{"compound": "S4 Sn1 Zr1", "space_group": "#74", "system": "(110) surface plane, 10.3 Å thin film", "method": "optB88-vdW", "valence band maximum below the vacuum level [eV]": 6.40}
{"compound": "Cd3 S2 Se2 Zn1", "space_group": "#160", "system": "(11-20) surface plane, 10.3 Å thin film", "method": "PBEsol", "valence band maximum below the vacuum level [eV]": 5.80}
{"compound": "In2 P1 Sb1", "space_group": "#160", "system": "(11-20) surface plane, 4.4 Å thin film", "method": "PBEsol", "valence band maximum below the vacuum level [eV]": 5.09}
{"compound": "Hf1 Se4 Zr1", "system": "2D sheet", "method": "PBEsol", "valence band maximum below the vacuum level [eV]": 5.49}
{"compound": "Ga2 Se1 Te1", "space_group": "#156", "system": "2D sheet, 2-layer slab", "method": "PBE+D3(BJ)", "remark": "doubtful", "valence band maximum below the vacuum level [eV]": 5.43}
{"compound": "B2 KCl", "space_group": "#221", "system": "(110) surface plane, 16.3 Å thin film", "method": "HSE06@PBE", "valence band maximum below the vacuum level [eV]": 6.57, "expt.": "KCl (phase not stated): ionisation energy 8.6 eV (valence band below vacuum level, electron absorption)"}
{"compound": "ilmenite-type LiNbO3", "space_group": "R-3", "system": "(0001) surface, 14.2 Å film", "method": "optB88-vdW", "valence band maximum below the vacuum level [eV]": 6.92}
{"compound": "Al1 As1", "system": "(110)-oriented film, around 12 angstroms thick, outermost arsenic swapped out for antimony", "method": "LDA", "valence band maximum below the vacuum level [eV]": 4.97}
{"compound": "Fe1 P1 S3", "system": "2D sheet", "method": "AM05", "valence band maximum below the vacuum level [eV]": 4.84}
{"compound": "As1 Cd2 I1", "space_group": "#156", "system": "2D sheet, 1-layer", "method": "PBE+D3(BJ)", "valence band maximum below the vacuum level [eV]": 4.18}
{"compound": "Bi1 Sb3 Se2 Te4", "space_group": "#8", "system": "2D sheet, 2-layer slab", "method": "HSE06@PBE", "remark": "doubtful", "valence band maximum below the vacuum level [eV]": 4.83}
{"compound": "Bi2 Mn1 Te4", "system": "point defect Te_Bi^× in a sheet, calculated in a cell of 28 atoms", "method": "PBEsol", "remark": "doubtful", "valence band maximum below the vacuum level [eV]": 4.74}